{"compound": "HfO2(-111) (monoclinic, initially bare) after O → S substitution at 0.8 nm⁻²", "system": "surface area of 1.31 nm² per cell", "method": "HSE06//r2SCAN+rVV10", "highest occupied energy level in the top half of the slab with respect to vacuum [eV]": -7.48, "E_CBM − E_vac for the slab's top half [eV]": -2.21}